Computed values

the transition state of the gas-phase protolysis Ti(NH2)2CpCl + NH3 → Ti(NH2)3Cp + HCl, singlet path / ωB97X-D3(BJ) / r(Ti–Cl) for the bond being broken 4.33 Å / MBO(Ti–Cl) for the breaking bond 0.00 / r(H–N) for the bond being broken 3.77 Å / MBO(H–N) for the breaking bond 0.00 / r_Ti–N (forming bond) 1.91 Å / Mayer bond order of the forming Ti-N bond 1.14
c(4×4)β reconstruction of clean GaAs(001), reaction NH2N(CH3)2(g) → NH2* + N(CH3)2* (dissociative adsorption) at the two atoms of one dimer (bare As and bare As), dimer in the middle position of its block, in-plane cell area 1.28 nm² / HSE06-D3(BJ)//r2SCAN+rVV10 (remark: not checked against measurements) / energy of adsorption before reaction, with negative values for bound states -0.60 eV
ScAl [Pm-3m], free-standing 1.86 nm thick (100) film, 11 atomic layers, both faces Al-terminated, 300 K, current along [011] / r²SCAN (remark: not checked against measurements) / conductance per unit width in the ballistic limit (Fermi energy shifted by -0.2 eV) 11.2 G₀/nm / conductance per unit width in the ballistic limit (Fermi energy shifted by -0.1 eV) 10.6 G₀/nm / conductance per unit width in the ballistic limit (Fermi energy shifted by +0.1 eV) 8.91 G₀/nm / conductance per unit width in the ballistic limit (Fermi energy shifted by +0.2 eV) 8.70 G₀/nm
reaction Al(N(CH3)2)2(CH3O)* → Al(N(CH3)2)2* + CH3O* on Al-terminated D023-ZrAl3(110) / optB88-vdW//rev-vdW-DF2 (remark: this method puts whole depositions too far uphill) / reaction energy with each species adsorbed separately 0.18 eV
orthorhombic Hf$_{0.5}$Zr$_{0.5}$O$_2$(100)/amorphous SiO$_2$ stack, O atom (bonded to 1 Hf at 1.92 Å and 1 Zr at 1.97 Å with an angle of 118°; 2.6 Å from the defect's centre; 0.4 Å into the orthorhombic Hf0.5Zr0.5O2 from the interface) at an O vacancy (charge -2; 3.0 Å into the orthorhombic Hf0.5Zr0.5O2 from the interface) in a stack / HSE06 ΔSCF (remark: atoms' shifts narrowly missed their lab check; one small model of the interface; the alloy is an ordered stand-in) / O 1s core-level shift vs. the average line in pristine orthorhombic Hf$_{0.5}$Zr$_{0.5}$O$_2$ -1.45 eV
diamond cubic Si [Fd$\bar{3}$m], substitutional S complexed with substitutional S, net spin moment: 1 μB for charge +1, 0 μB for charge 0 / DD-r2SCAN (remark: depends on the cell's size; from an extrapolated curve; such barriers missed their lab check, and real ones can be far lower) / ΔE$_b$ for electron capture, q = +1 (classical, from potential energy curves along the configuration coordinate) 0.67 eV
third transition state in the aqueous oxidation of the Ge-Ge bond of GeH(OH)2-GeH3 (a cluster model of germanium) by H2SO5, 3 further explicit waters, etchant at 1 mol/L, its parts already together, multistep oxidation; at this point: 2 Ge-O bonds form, Ge-Ge breaks and O-O breaks / ωB97M-V/SMD//B3LYP-D4 (remark: probably too high, as this functional overestimates saddles with a long O-O bond) / Ge–Ge(leaving group) Wiberg bond index 0.64 / q$_{IAO}$(central Ge) 1.13 e / IAO partial charge of the leaving germanium atom 0.37 e / Wiberg bond index of the forming Ge–O bond 0.08
amorphous In-Ga-Zn oxide (In:Ga:Zn = 1:4:1), O atom (of a hydroxyl; neighbours Zn at 1.99 Å (which has 4 O), Ga at 2.04 Å (5 O), Zn at 2.17 Å (4 O); H at 0.983 Å; 0.98 Å from the defect) at an O vacancy holding two H (charge +2; as one H on metal and a hydroxyl; the missing O was bonded to 1 In, 1 Ga and 1 Zn; nearest metals Ga at 2.1 Å, Zn at 2.2 Å, In at 2.7 Å, Ga at 2.8 Å and Zn at 3.1 Å) / r²SCAN (remark: such values missed their lab check; a learned potential made the glass) / ¹⁷O quadrupolar coupling constant C_Q -5.01 MHz / asymmetry η$_Q$ of the quadrupole coupling tensor 0.73
Ga on Ti's site in amorphous TiB2, mean over sites / RPBE on r2SCAN geometries (remark: not checked against measurements; a learned potential made the glass) / substitution energy relative to bulk Ga and bulk Ti 2.80 eV
BiSbTe$_3$ [P2/m], Cr at the Sb position, alloy with ordered site occupancies / HSE (remark: an unsure finite-size correction; spin-orbit coupling matters here, and is left out; less sure for a partly filled d or f shell; this method missed its lab check) / (0/-1) charge transition level above the VBM 0.39 eV / (0/-1) charge transition level below the CBM 0.25 eV
the reaction Al(CH3)(Cp)* → Al(CH3)* + (Cp)* on Al/Cu-terminated η2-CuAl(001) (axes b < c < a) / harmonic transition-state theory on rev-vdW-DF2 (remark: this method missed its lab check on barriers; the saddle has no imaginary mode on a rigid slab) / log10(k$_1$/s⁻¹), forward step, T = 200 °C 12.0 / log10(k$_1$/s⁻¹), forward step, T = 300 °C 12.2 / log10(k$_1$/s⁻¹), forward step, T = 400 °C 12.3 / log10(k$_{rev}$/s⁻¹) at 300 °C, per site at unit coverages 7.8
interstitial N at the (101) twin boundary in MnP-type NiSi, most stable site, one solute atom per 1.01 nm² / r²SCAN / atomic volume of the N solute (Voronoi) 10.7 Å³
dissociation of adsorbed cyclo[CH(SiH)CHCHCHCH] into adsorbed cyclo[CH(Si)CHCHCHCH] and adsorbed H on the Si/Ti-terminated C54-TiSi$_2$(131) slab (axis convention a < b < c) / harmonic transition-state theory on rev-vdW-DF2 (remark: this method missed its lab check on barriers) / log10(k$_1$/s⁻¹), forward step, T = 200 °C 10.1 / log10(k$_1$/s⁻¹), forward step, T = 300 °C 10.7 / log10(k$_1$/s⁻¹), forward step, T = 400 °C 11.1 / log10(k$_{rev}$/s⁻¹) at 300 °C, per site at unit coverages 10.2
amorphous phase of In-Ga-Zn-O with 1:3:2 cation stoichiometry, O atom (bonded to 2 Ga and 2 Zn; 3.50 Å from the defect) at an O vacancy (charge 0; the missing O was bonded to 1 In, 1 Ga and 2 Zn; nearest metals In at 1.5 Å, Zn at 1.8 Å, Ga at 2.0 Å, Zn at 2.5 Å and Ga at 3.6 Å) / r²SCAN (remark: not checked against measurements; a learned potential made the glass; with the core hole its sign may differ) / O 1s binding energy shift without final-state effects, relative to the O average in the defect-free film 0.05 eV / initial-state O 1s core-level binding energy shift relative to the same atom in the defect-free structure 0.13 eV
O dangling bond (backed by two Al) with F in place of the O near the interface of amorphous Al2O3 on monolayer WSe2, z = 1.3 Å into amorphous Al$_2$O$_3$, with z = 0 at interface 1 / HSE06+D3(BJ) (remark: one site in one model) / net spin moment of the cell at charge 0 0.00 μ_B / nearest-neighbor distance of the F atom, to Al, charge state 0 1.828 Å / IAO charge of the F atom, charge state 0 -0.50 e
wurtzite GaN, Sc at the Ga position complexed with a N vacancy, charge +1, atom: N with 3 Ga at 1.95 Å and 1 Sc at 2.06 Å, 2.1 Å from the defect / PBEsol ΔSCF on r2SCAN geometries (remark: such values missed their lab check) / binding-energy shift of the N 1s photoemission peak from its position in the defect-free material 0.07 eV
Ir(111), with a quarter layer of O in fcc hollows (2×2), band of the bend of CH bonded to two C, Ir and Pt (the 3rd highest in wavenumber of 4 such; one mode per cell) at the reacting site after the step Pt(MeCp)Me3 → C9H15Pt* + H* (Pt(MeCp)Me3 dissociates at a C-H bond of the ring's methyl), 1.0 nm² cell / r2SCAN+rVV10 (remark: such values missed their lab check in r2SCAN+rVV10; the product may have lower forms) / band position (harmonic approximation) 921 cm^-1
hexagonal La2O3 [P-3m1], Al on La's site next to a vacancy of O, charge +1, at a 6-fold site of O, C1 but nearly Cs symmetry / RPBE at r2SCAN's lattice / interatomic distance d_Al–O from the defect Al, averaged over 4 adjacent O atoms 1.817 Å
Mo diffusion along the coincidence interface of Ru(0001) with β-Si3N4(0001), 25:3 supercell match, relative rotation 30°, with the strain (2.6% and 2.6%) applied to Si$_3$N$_4$ / RPBE (remark: the same calculation in r2SCAN missed its lab check; an idealized interface) / E$_m$ of the substitutional Mo–Ru vacancy pair along [2$\bar{1}$$\bar{1}$0] 2.41 eV / E$_m$ of the substitutional Mo–Ru vacancy pair along [01$\bar{1}$0] 2.41 eV / energy barrier for Mo interstitial or interstitialcy migration along [2$\bar{1}$$\bar{1}$0] 2.95 eV / energy barrier for Mo interstitial or interstitialcy migration along [01$\bar{1}$0] 2.95 eV
non-polar Pbcn phase of Hf$_{0.5}$Zr$_{0.5}$O$_2$ with 6.25% of the cations replaced by Y and 3.12% by W, fully relaxed Zr$_{15}$Hf$_{14}$Y$_2$WO$_{64}$ supercell, one special quasi-random structure / r2SCAN+rVV10 (remark: not checked against measurements) / theoretical electronic band gap (counting any defect levels) 3.5 eV
(0001) LaF$_3$ surface, ligand transfer F* + TaCl5 → Cl* + TaFCl4, which hands Cl to a top La atom (originally bonded to 9 F), cell area 1.33 nm² / ωB97M-V//r2SCAN+rVV10 (remark: not checked against measurements; other bonds change too) / energy of adsorption before the reaction step (negative if bound) -2.02 eV / energy change of reaction, separated reactants to products after desorption -0.54 eV / reaction energy before product desorption, relative to the separated reactants -2.60 eV / energy to desorb the gaseous product 2.06 eV
O vacancy near the interface of orthorhombic Hf$_{0.5}$Zr$_{0.5}$O$_2$(100) on amorphous Al$_2$O$_3$, at a depth of 1.0 Å in amorphous Al$_2$O$_3$ from interface 2, with 2 Al and 1 Zr nearest neighbors / HISS (remark: one site in one model; shallow levels aren't counted; a lower structure may be missing) / most stable charge state for E$_F$ at the valence band maximum of orthorhombic Hf$_{0.5}$Zr$_{0.5}$O$_2$ 2 e / stable charge q for E$_F$ at the CBM of orthorhombic Hf$_{0.5}$Zr$_{0.5}$O$_2$ 0.00 e
a-Ga$_2$O$_3$, O atom (of a hydroxyl; neighbours Ga at 1.89 Å (which has 5 O), Ga at 1.99 Å (4 O); H at 0.987 Å; 0.99 Å from the defect) at interstitial H (charge -1; as a hydroxyl; nearest metals Ga at 2.4 Å, Ga at 2.5 Å, Ga at 2.7 Å, Ga at 2.7 Å and Ga at 2.8 Å) / r²SCAN (remark: not checked against measurements; a learned potential made the glass; metals trap two of the electrons; without the cell's charged background, about 0.2 eV higher per unit of positive charge; with the core hole its sign may differ) / O 1s binding energy shift without final-state effects, relative to the O average in the defect-free film 0.15 eV / initial-state O 1s core-level binding energy shift relative to the same atom in the defect-free structure -0.30 eV
YAG (Y3Al5O12) [Ia-3d], interstitial Ag / r²SCAN / nearest-neighbour Ag–O distance, charge state +3 1.87 Å / nearest-neighbour Ag–O distance, charge state +2 1.94 Å / nearest-neighbour Ag–O distance, charge state +1 2.01 Å